Computed values

r²SCAN+rVV10 gives the ligand transfer F* + SiCl4 → Cl* + SiFCl3, which hands Cl to a top Hf atom (originally bonded to 5 F and 3 O) on F-terminated m-HfO₂(1̄11) (18.3 F nm⁻²) (1.31 nm^2 surface supercell) (remark: not checked against measurements; the starting site has a lower form; the surface is metastable, as it has a lower form) a ΔE_ads before reaction (negative if bound) of -0.46 eV, a ΔE_rxn (separated reactants → adsorbed products, before desorption) of -0.16 eV and a reaction energy from the separated reactants to the separated products, in the surface's lowest form found of -0.12 eV. r²SCAN on r²SCAN+rVV10 geometries gives one NO molecule in a-SiN:H ([H] = 20 at.%, cell composition Si₄₄N₆₂H₂₆) (most favorable site in one cell, center to nearest glass atom 2.05 Å before insertion, shortest contact after insertion 2.15 Å for N–H) (remark: not checked against measurements; the glass is a bond-switching model; the search can miss sites where the gas takes an electron or reacts) an E_sol (vs. free gas, < 0 if bound) of 0.23 eV. a collision-limit estimate on ωB97M(2)//PBE0-D3(BJ) with Lindemann falloff gives the gas-phase reaction CH3NH2 → CH2NH2 + H (remark: not checked against measurements) a log10 of the upper limit to the rate constant in s⁻¹ at 300 °C in 100 Pa of N₂ of -19.4. PBE0-D3(BJ)/SMD//B3LYP-D4 with 12 explicit outer waters gives the aqueous half-reaction [IrCl3(H2O)3]⁺ + e⁻ ⇌ [IrCl3(H2O)3] (remark: the method's mean absolute error on like measurements is 0.19 V) a standard reduction potential vs. SHE of 1.53 V. LAK on r²SCAN geometries gives an In atom (neighbours O at 2.11, 2.13, 2.13 and 2.19 Å; nearest metal In at 3.25 Å; 2.06 Å from the defect) with the most spin in its sphere at an O vacancy (charge +1; the missing O was bonded to 4 In; nearest metals In at 2.1 Å, In at 2.1 Å, In at 2.4 Å, In at 2.4 Å and Ga at 3.8 Å) in amorphous In-Ga mixed oxide with a molar In-to-Ga ratio of 2:1 (remark: not checked against measurements; a learned potential made the glass; it may ionize in a larger cell; the isotropic part lacks core polarization) an isotropic hyperfine constant A_iso of ¹¹⁵In of 1714 MHz, an A_min(¹¹⁵In) (hyperfine principal value of smallest magnitude) of 1660 MHz, a ¹¹⁵In hyperfine interaction along the principal axis of second-strongest coupling of 1662 MHz and a principal hyperfine parameter Aii of ¹¹⁵In (largest in magnitude) of 1819 MHz. HSE06 + a hydrogenic model with r²SCAN's band mass predicts that a substitutional germanium impurity at the indium site in w-InN (remark: an unsure finite-size correction; this method missed its lab check) has a donor level (+/0) above Ev of 0.68 eV and a donor level (+/0) below Ec of 0.00 eV. LAK on r²SCAN geometries predicts that a Ga atom (neighbours O at 1.82, 1.86 and 1.86 Å; nearest metal Zn at 2.88 Å; 1.59 Å from the defect) with the most spin in its sphere at an O vacancy (charge +1; the missing O was bonded to 1 Ga and 3 Zn; nearest metals Ga at 1.6 Å, Zn at 2.0 Å, Zn at 2.1 Å, Zn at 2.3 Å and Zn at 3.3 Å) in non-crystalline In–Ga–Zn oxide with [In]:[Ga]:[Zn] = 1:1:2 (remark: not checked against measurements; a learned potential made the glass; the isotropic part lacks core polarization; this form is never the stable one in HSE06) has an a_iso for ⁶⁹Ga of 1229 MHz, a principal value of A(⁶⁹Ga) with the smallest magnitude of 1162 MHz, a ⁶⁹Ga hyperfine tensor eigenvalue of second-largest magnitude of 1165 MHz and a largest-magnitude ⁶⁹Ga A-tensor principal component of 1361 MHz. r²SCAN+rVV10 on r²SCAN geometries predicts that an interstitial aluminum impurity in amorphous hydrogenated silicon-rich nitride (SiN:H, 13% H) (EF = Eg/2 above the VBM) (remark: not checked against measurements; the glass is a bond-switching model) has an equilibrium charge state of 1 e.